Simulation summary

A surface Mg atom (bonded to 5 O, and to F of the adsorbate; 1.1 Å below the adsorbate-free surface's top heavy atom; one of 3 alike) beside reacted CF2 (split into CHFO (with OH from the slab, with no bond to the surface) and F (on Mg)) on hydroxylated MgO(111), with 13.1 bridging OH per nm² (coverage 1.09 per nm²) was studied in PBEsol ΔSCF on r2SCAN+rVV10 geometries (remark: its lab check passed, but had no case like this; its calibration, in a metal, may not carry over; other products may be lower), where its Mg 2p3/2 BE (vs. E_vac of the adsorbate-free surface, one-point calibration to experiment) equals 51.72 eV.